Compound; Space group; Case; Theory; Remark; Result
β-Ga2O3; C2/m; K on Ga's site, on the Ga site with 4 O neighbours at a mean 1.84 Å, net spin 4 μB at charge +2 and 3 μB at charge +1, in a metastable form at charge +1; HSE; "the same atoms are lower as another defect; the spin is unsure; the host also self-traps holes; such barriers missed their lab check, and real ones can be far lower"; ΔE_b for hole capture, q = +1 (classical, from potential energy curves along the configuration coordinate) 0.14 eV
rutile titanium dioxide; -; Fe at the Ti position, total magnetic moment 4 μB for q = +2 and 3 μB for q = +1; HSE; "one charge is never the lowest (negative U); the spin is unsure; depends on the cell's size; such barriers missed their lab check, and real ones can be far lower"; classical electron trapping barrier from configuration-coordinate potential energy curves, defect charge +2 before capture 1.17 eV
InGaZnO4 (IGZO); P2/m; complex of Mg at the Zn position and N at the O position, cation-ordered cell, O site with 2 Ga + 2 Zn neighbours and average bond length 2.03 Å, M = 1 μB at charge 0, M = 0 μB at charge -1; r²SCAN; "the pair isn't bound at some charges; from an extrapolated curve; such barriers missed their lab check, and real ones can be far lower"; ΔE_b for hole capture, q = -1 (classical, from potential energy curves along the configuration coordinate) 0.02 eV
α-Al2O3; R-3c; Pt on Al's site, net spin 1 μB at charge -2 and 0 μB at charge -3; HSE; "one charge is never the lowest (negative U); such barriers missed their lab check, and real ones can be far lower"; "classical electron trapping barrier from configuration-coordinate potential energy curves, defect charge -2 before capture 0.03 eV; Marcus activation energy for electron capture by the defect in charge state -2 0.03 eV"
hexagonal gallium nitride; -; complex of In at the Ga position and a Ga-site vacancy, total magnetic moment 1 μB for q = -2 and 0 μB for q = -3; HISS; such barriers missed their lab check, and real ones can be far lower; "classical electron trapping barrier from configuration-coordinate potential energy curves, defect charge -2 before capture 0.16 eV; Marcus activation energy for electron capture by the defect in charge state -2 0.18 eV; Marcus barrier for hole capture in charge state -3 1.47 eV"
HfZrO4 (HZO); Pc; Au at the Hf position, total magnetic moment 0 μB for q = -3 and 1 μB for q = -4; HSE; "it has rearranged away from the named sites; one charge is never the lowest (negative U); such barriers missed their lab check, and real ones can be far lower"; classical electron trapping barrier from configuration-coordinate potential energy curves, defect charge -3 before capture 0.27 eV
wurtzite aluminum nitride; -; C at the Al position, net spin moment: 0 μB for charge -1, 1 μB for charge -2, metastable defect configuration for charge -1; HSE; "it has rearranged away from the named sites; one charge is never the lowest (negative U); the carrier changes its orbital on the way; one vibration describes it poorly; such barriers missed their lab check, and real ones can be far lower"; classical electron trapping barrier from configuration-coordinate potential energy curves, defect charge -1 before capture 0.70 eV
4H-silicon carbide; P63mc; complex of P at the Si position and a Si-site vacancy, Si_h–Si_k site pair, M(q = -1) = 2 μ_B, M(q = -2) = 1 μ_B; HISS; "from an extrapolated curve; such barriers missed their lab check, and real ones can be far lower"; classical electron trapping barrier from configuration-coordinate potential energy curves, defect charge -1 before capture 0.20 eV